r²SCAN gives LiHg<sub>2</sub>BSe<sub>4</sub> (I-4) (remark: doubtful) an average high-frequency dielectric constant of 8.422 and a polarization-averaged long-wavelength refractive index of 2.902. r²SCAN gives Hg4S2SeTe (P3m1) a lowest ω<sub>opt</sub>(Γ) (< 0 if imaginary) of 14.66 1/cm.